DFT results

[r2SCAN with HSE06 band edges] HfSi₂ contact to α-Ga₂O₃(0001) (remark: this method failed its lab check): barrier height ΦBn = -0.10 eV, barrier height ΦBp = 4.72 eV
[r2SCAN+rVV10] Immm V3B4(001) on R-3m NiCl2(0001): shortest film–substrate distance = 2.37 angstrom
[HSE06 + spin-orbit coupling] InP–InGaAs (In fraction 0.3125) heterointerface (substrate: InP(001)): conduction band offset of In₀.₃₁₂₅Ga₀.₆₈₇₅As with respect to InP = -0.281 eV, valence band offset of InP with respect to In₀.₃₁₂₅Ga₀.₆₈₇₅As = -0.515 eV, theoretical Eg(InP) = 1.384 eV, theoretical Eg(In₀.₃₁₂₅Ga₀.₆₈₇₅As) = 0.589 eV
[r2SCAN with HSE06 band edges] LaSn₃ contact to AlGaN₂(101̄0) (remark: this method failed its lab check): barrier height ΦBn = 1.88 eV, barrier height ΦBp = 2.30 eV
[r²SCAN] VPd₃ contact to GaSb(100): interfacial energy γ = -0.12 J m-2
[r2SCAN with HSE06 band edges] VPd₂ contact to AlAs(110) (remark: this method failed its lab check): barrier height ΦBn = 0.99 eV, barrier height ΦBp = 1.00 eV
[r2SCAN+rVV10 with HSE06 band edges] rhombohedral IrF₃(0001) with a trigonal SnSe₂(0001) overlayer: valence band offset of SnSe₂ with respect to IrF₃ = -0.11 eV, conduction band offset of SnSe₂ with respect to IrF₃ = -2.07 eV
[HSE] Fe_Al or Fe_Ga at the AlAs/GaAs(001) interface, 1.56 × 10¹⁴ atoms per square centimeter: energy of segregation to the interface from within GaAs = 0.00 eV, energy of segregation to the interface from within AlAs = -0.01 eV, partition energy in AlAs relative to GaAs = 0.01 eV, shift in band alignment of AlAs with respect to GaAs = 0.03 eV
[r2SCAN with HSE06 band edges] a-Al₂O₃ with an AgZr overlayer (remark: a learned potential made the glass; doubtful): barrier height ΦBp = 4.531 eV
[r²SCAN] a-ZrO₂ with a BeSi overlayer (remark: a learned potential made the glass; this method failed a lab check: effective work function on HfO₂): effective gate work function φm,eff = 3.672 eV
[r2SCAN+rVV10 with HSE06 band edges] tetragonal HfO₂(001) with a tetragonal LaOBr(001) overlayer: valence band offset of LaOBr with respect to HfO₂ = 1.33 eV, conduction band offset of LaOBr with respect to HfO₂ = 0.05 eV
[r2SCAN+rVV10] TiN(001) on ZrO2(101) (tetragonal zirconia structure): equilibrium interfacial distance d0 = 1.91 angstrom
[r2SCAN+rVV10 with HSE06 band edges] cubic BaF₂(111) with a cubic Si(111) overlayer: valence band offset of Si with respect to BaF₂ = 6.31 eV, conduction band offset of Si with respect to BaF₂ = -1.41 eV
[r2SCAN+rVV10] monoclinic Al₂O₃(100) on a tetragonal ZnAl₂Se₄(100) substrate: separation work = 0.18 J m-2, shortest film–substrate distance = 3.06 angstrom, interfacial dipole shift = 0.14 eV
[r2SCAN+rVV10] tetragonal SnO₂(100) on an orthorhombic CaSnO₃(001) substrate: separation work = 2.71 J m-2, shortest film–substrate distance = 2.01 angstrom, interfacial dipole shift = 2.00 eV
[r2SCAN+rVV10 with HSE06 band edges] monoclinic ZrTe₃(101̄) on cubic HfPdSn(110) (remark: this method failed a lab check: a barrier's change between two metals on one substrate): barrier height ΦBn = 0.19 eV, barrier height ΦBp = 0.40 eV